Computed values

InAlSb2 (space group R3m) | LDA | computed smallest direct gap: 0.238 eV
Ba3GaN3, film, in (0001) orientation,, about 8 Å thick (on the ordered crystal's own axes) | HSE06 | computed smallest direct gap: 1.529 eV
CuPt-ordered GaAlAs2 (space group R3m), (11-20) surface, 6.0 Å film | PBEsol | computed smallest direct gap: 0.388 eV
Cd2AsPSe6 (space group R3), 2D slab, 4 layers | HSE06@PBE | computed smallest direct gap: 1.761 eV